Calculated properties

According to r2SCAN meta-GGA, Bi25AlO39 [R3] (no spin) has a formation energy of -1.35 eV per atom.

According to r2SCAN meta-GGA, the (31-2) surface of Hf2Ti3C4 [C2/m] has a γ_surf of 1.88 J/m^2.

At the the study of adsorption in HSE06 (starting from r2SCAN's structures) level, a (201)-oriented surface of Rh5Al2As [Pbam, no. 55] shows a ΔE_H* (HSE06) of -0.91 eV, a CO adsorption energy (HSE06) of -2.17 eV and a difference in adsorption energy (H minus CO) at the HSE06 level of 1.26 eV.

At the r2SCAN meta-GGA level, a (210)-oriented surface of Zr5RuSb2 [I4/mcm, no. 140] shows a γ_surf of 1.41 J/m^2.

According to DFT-LDA, a (112)-oriented surface of Ti5VRh6 [Immm, no. 71] has an E_vac − EF of 4.49 eV.

According to r2SCAN+rVV10, Mg2Ti2O5Cl2 [I4/mmm, no. 139] has a ρ of 3.07 g/cc, an energy relative to competing phases of 134 meV per atom and a cohesive energy per atom of 5.64 eV per atom.

At the r2SCAN meta-GGA level, LiInSi2O6 [C2/c] shows a formation energy of -2.65 eV per atom.

At the r2SCAN+rVV10, against HSE06's band edges level, interstitial H in LiCaSb [F-43m] shows a donor energy level below the bottom of the conduction band of 1.03 eV, an acceptor ionization energy ΔEA from the valence band edge of 0.22 eV, a deepest defect level measured from the nearest band edge of 0.22 eV and a formation energy of H_i⁺ at the VBM of 1.52 eV.

According to r2SCAN meta-GGA, Ca3Zn2Ga3 [Cmcm] has a formation energy of -0.48 eV per atom.

At the r2SCAN meta-GGA level, LiNb5Ru6 [Immm, no. 71] shows an elongation ratio of the Wulff shape of 1.02, a Wulff shape flatness of 1.019, an average surface energy γ_avg of the Wulff particle of 2.32 J/m^2, a formation energy of a 5 nm nanoparticle of -0.016 eV per atom and a Wadell sphericity of the Wulff polyhedron of 0.95.

According to r2SCAN meta-GGA, KHgSb [P6_3/mmc, no. 194] has a K0 of 24 GPa.

According to r2SCAN meta-GGA, LiZrCu4 [F-43m, no. 216] has a shear modulus of elasticity of 53 GPa and a Young's modulus (Y) of 140 GPa.

At the r2SCAN meta-GGA level, a (131)-oriented surface of TiTa3Nb2 [Cmmm, no. 65] shows an E_vac − EF of 4.65 eV.

According to r2SCAN+U, Ca2MnFeO5 [Pnma] has a net magnetization of 0.00 μB/atom.

At the r2SCAN meta-GGA level, Ni13Ga9 [C2/m, no. 12] shows a K0 of 175 GPa.

According to r2SCANh, Hg3BeTe4 [P-43m, no. 215] has a calculated energy gap of 0.94 eV.